Calculated properties

Formula; Space group; Theory; Formation energy [eV per atom]
ZnY6Se4; Cmcm, orthorhombic; r2SCAN+rVV10; -1.57
Ga5Ir6Mn; Immm, orthorhombic; DFT (r2SCAN); -0.48
Rh4ZrSc5; P4/mmm, tetragonal; DFT (r2SCAN); -0.84
Zn3RhY2; Cm, monoclinic; DFT (r2SCAN); -0.56
EuRb2F6; P-3m1, trigonal; DFT (r2SCAN); -3.11
Os7Lu4Ge6; Im-3m, cubic; DFT (r2SCAN); -0.46
SrNaPO4; Pnma, orthorhombic; DFT (r2SCAN); -2.86
SnTiAgS4; Imma, orthorhombic; DFT (r2SCAN); -0.85
CuPtRhTi; Pmmm, orthorhombic; DFT (r2SCAN); -0.72
Th5Ge4As; I4/m, tetragonal; DFT (r2SCAN); -1.07
NiFe3La2; R-3m, rhombohedral; DFT (r2SCAN); 0.13
FeKCs2Cl6; Fm-3m, cubic; r2SCAN+U+rVV10; -1.86
In3Zr4; P6/mmm, hexagonal; DFT (r2SCAN); -0.39
CsTlRuF6; Imm2; DFT (r2SCAN); -2.31
CuS2O4P2F12; Fdd2, orthorhombic; DFT (r2SCAN); -2.15
CoFe3; Imma, orthorhombic; DFT (r2SCAN); -0.10